With r2SCAN-D4//ωB97X-D3(BJ), we obtain for gaseous EtCHO (name: propanal) an IP_ad of 9.58 eV. With CCSD(T)//ωB97X-D3(BJ), we obtain for gaseous CH2Cl (name: chloromethyl radical) an IP_ad of 8.70 eV and an adiabatic electron affinity (AEA) of 0.66 eV. Calculations on gaseous C2F2 (name: difluoroacetylene) with r2SCAN-D4//ωB97X-D3(BJ) yield an IP_ad of 10.65 eV. With r2SCAN-D4//ωB97X-D3(BJ), we obtain for gaseous C2H3 (name: vinyl radical) an IP_ad of 8.75 eV. Calculations on gaseous RuF2(OH) (name: difluoro(hydroxo)ruthenium) with CCSD(T)//ωB97X-D3(BJ) (remark: not checked against measurements) yield an IP_ad of 9.75 eV and a vertical electron affinity EA_v of 2.19 eV. Calculations on gaseous CFBr2I (name: dibromofluoroiodomethane) with r2SCAN-D4//ωB97X-D3(BJ) yield an IP_ad of 9.44 eV. With ωB97M-V//ωB97X-D3(BJ), we obtain for gaseous BFI2 (name: fluorodiiodoborane) (remark: not checked against measurements) an adiabatic IE with rearrangement upon ionization of 9.58 eV, an adiabatic electron affinity (AEA) of 0.80 eV and a vertical photodetachment energy of the anion of 1.97 eV. With r2SCAN-D4//ωB97X-D3(BJ), we obtain for gaseous SiFI (name: fluoroiodosilylene) an IP_ad of 9.21 eV. With PBE0-D3(BJ)//ωB97X-D3(BJ), we obtain for gaseous CCl3I (name: trichloroiodomethane) (remark: not checked against measurements) an adiabatic IP (cation fragments into a weakly bound complex) of 9.33 eV, a vertical electron affinity EA_v of 0.77 eV, an adiabatic electron affinity (AEA) of 1.86 eV and a vertical photodetachment energy of the anion of 2.78 eV. With r2SCAN-D4//ωB97X-D3(BJ), we obtain for gaseous In(NMe2)2 (name: bis(dimethylamido)indium) (remark: not checked against measurements; a ground state's spin is unsure) an IP_ad of 6.55 eV. Calculations on gaseous SiF3 (name: silicon trifluoride) with CCSD(T)//ωB97X-D3(BJ) yield an IP_ad of 9.08 eV and an adiabatic electron affinity (AEA) of 2.38 eV. With r2SCAN-D4//ωB97X-D3(BJ), we obtain for gaseous RuCl2Br (name: bromodichlororuthenium) (remark: not checked against measurements; a ground state's spin is unsure) an IP_ad of 9.11 eV.